Simulation summary

tetragonal Hf3VFe4 (space group P4/mmm, no. 123)
functional: DFT (LDA)
atomic volume: 13.5 Å³/atom

tetragonal SrPtTl6 (space group P4/mmm, no. 123)
functional: AM05
DOS within ~0.2 eV of E_F: 0.385 states/eV per atom

orthorhombic Cr3Au5 (space group Cmmm, no. 65), (001) in-plane biaxial strain of -1.5%
functional: DFT-PBEsol
remark: not the ground state
unit-cell parameter a: 7.111 Å
unit-cell edge length b: 8.317 Å
lattice parameter c: 4.362 Å
density: 14.68 g/cm3
mean nearest-neighbor separation: 2.716 Å
distance from chromium to the closest atom in its first coordination shell: 2.677 Å

tetragonal Zr4GaSi (space group I422, no. 97), under 6 GPa pressure
functional: DFT-PBEsol
atomic volume: 18.4 Å³/atom

orthorhombic IrRh2Co2Pt3 (space group Fmmm, no. 69), at the lattice parameters of IrRh2Co2Ni3
functional: PBEsol+DMFT
largest lasting magnetic moment of any d shell in the paramagnetic regime: 0.680 μ_B
max. instantaneous d moment: 1.589 μ_B
quasiparticle mass renormalization: 1.519

tetragonal SrRuSn3 (space group I4mm, no. 107)
functional: optB88-vdW
DOS within ~0.2 eV of E_F: 0.722 states/eV per atom

MgAg2GeTe4 (space group P1)
functional: PET-OMAD-S (machine-learned potential)
bulk modulus K: 43 GPa

triclinic ordered LiIn0.5Ga0.5SeTe (space group P1, no. 1)
functional: PET-OMAD-S+D3(BJ) (machine-learned potential)
formation energy: -0.64 eV per atom

cubic Ta6IrRh (space group Pm-3, no. 200)
functional: DFT-HSE06
atomic volume: 16.9 Å³/atom

triclinic K2CaTiSe4 (space group P1, no. 1)
functional: DFT-r2SCAN
hole effective mass (harmonic mean over directions): 0.710 m_0
E − E(P2/m ordering): -20.65 meV atom⁻¹

NiAs-type ScTe (space group P63/mmc, no. 194), (10-10) in-plane biaxial strain of -1.5%
functional: LAK
optical reflectivity at a wavelength of 589 nm: 15.63 %
refractive index at a wavelength of 589 nm: 1.616
extinction coefficient at 589 nm: 0.905
refractive index at a wavelength of 193 nm: 1.968
extinction coefficient at 193 nm: 2.431

tetragonal ErIrSi3 (space group I4mm, no. 107)
functional: PBEsol+SOC
DOS within ~0.2 eV of E_F: 1.351 states/eV per atom
maximum atom-resolved spin moment: 2.351 μ_B
largest magnitude of the atomic orbital moment μ_L: 3.573 μ_B